Computed values

DFT-HSE06 gives Li₃Cl₂At (#44) a Debye temperature ΘD from the average sound velocity of 174.7 K.
DFT-PBEsol predicts that Si₄C₃Ge (#25) (+2% biaxial strain in the (001) plane, other dimensions held) has a wavenumber of the lowest-lying optical phonon at the Brillouin zone centre (negative if imaginary) of 138.5 cm^-1.
DFT (LDA) predicts that ordered HgPbAs₀.₅PSb₀.₅ (#5) has a DOS within ~0.2 eV of EF of 0.146 states/eV per atom.
DFT-PBEsol gives KNaSr2Br6 (R3) an electron effective mass m* of 0.35 m₀.
DFT-HSE06 predicts that Rb₂CaThS₄ (#10) has a calculated bandgap of 3.21 eV.
DFT (LDA) predicts that Cs₂PbCl₂At₂ (#139) (at 3 GPa) (remark: without LO-TO splitting) has a maximum zone-center phonon frequency (no LO-TO splitting) of 200 cm^-1.
DFT-HSE06 gives Hf₂Pd₃Ag (#99) a K0 of 156 GPa.
DFT-HSE06 gives MnGaSi (I4/mmm) a C33 of 312.9 GPa, a C44 of 60.65 GPa, a Poisson's ratio (Voigt–Reuss–Hill average) of 0.254, a longitudinal sound velocity vl (polycrystalline) of 6.574 km s⁻¹, a transverse elastic wave velocity in the polycrystal of 3.777 km s⁻¹ and a Debye temperature ΘD from the average sound velocity of 529.5 K.
PET-OMAD-S (machine-learned potential) gives Cu₂HgTiTe₄ (#121) a wavenumber of the lowest-lying optical phonon at the Brillouin zone centre (negative if imaginary) of 26.24 cm^-1.
DFT-r2SCAN gives TiWPtAl3 (Amm2) (-2% uniaxial strain along [010]) a cell length a of 4.223 Å, a lattice constant b of 3.566 Å, a unit-cell edge length c of 11.93 Å, a mass density of 9.386 g/cm³, an average nearest-neighbor distance of 2.620 Å and a min. W–1NN distance of 2.606 Å.
B1WC predicts that Bi₆WO₁₂ (#148) has a calculated minimum direct band gap of 3.679 eV.
DFT-r2SCAN gives ordered PbSn₀.₅Ge₀.₅P₂ (#82) a calculated minimum direct band gap of 0.352 eV.